DFT results

* Si(100)-(2×1), with one Cl on each dimer atom, one impact of a neutral 35 eV Ar atom, incident along the normal, on a line that passes 1.91 Å from Si 1.2 Å below the top and 0.14 Å from Si 2.5 Å below the top, slab at 0 K: r2SCAN molecular dynamics (remark: one trajectory, not a mean) r_min(projectile–Cl) over the trajectory 2.62 Å, r_min(projectile–Si) over the trajectory 1.49 Å, highest recoil energy among the slab's silicon atoms 21.81 eV, highest recoil energy among the slab's chlorine atoms 0.13 eV